| crystal | space group | functional | result |
|---|---|---|---|
| CuSO4·3H2O | Cc | r2SCAN+U+rVV10 | net moment 0.07 μB/atom |
| AuIn5Te8 | C2 | r2SCAN+rVV10 | energy above hull 0.0 meV/atom; cohesive energy 3.03 eV/atom; density 6.13 g/cm³; formation energy with spin-orbit coupling -0.374 eV/atom |